Calculated properties

Formula  Space group  Case  Method  Result
Co2LiScSn2  P-3m1  (0001) surface  DFT (r2SCAN)  work function Φ 3.11 eV
HfInLiS6Zr  C2/c  -  hybrid DFT (HSE06)  calculated min. direct gap 2.06 eV